DFT results

formula  symmetry  case  method  result
Cd$_3$HgLi$_8$S$_8$  No. 35  -  the study of doping limits (r2SCAN+rVV10, against HSE06's band edges)  n-type doping limit below the conduction band minimum 1.10 eV
CrO$_{12}$P$_2$Sn$_2$  No. 14  -  r2SCAN+rVV10  density 4.04 g cm⁻³; signed distance to the hull of all other phases (positive above) -1 meV/atom; cohesive energy of the solid 5.14 eV per atom
Ba4Zr3TiO12  Im-3m  -  r2SCAN+rVV10  cell volume per atom 14.2 Å3/atom
palladium ditelluride  No. 58  -  r2SCAN  G-modulus 17 GPa; modulus of elasticity in tension 47 GPa
HfAl2Si  I4/mmm  -  r2SCAN  cell volume per atom 16.2 Å3/atom
O$_4$TiTl$_4$  No. 82  (110) face  r2SCAN+rVV10  ionization potential 5.15 eV
F$_6$O$_6$Sr$_6$W  No. 148  (01$\bar{1}$2) face  r2SCAN+rVV10  γ$_{surf}$ 0.86 J/m2
MgO$_4$V$_3$  No. 139  -  r2SCAN+U  ΔH$_f$ -2.35 eV per atom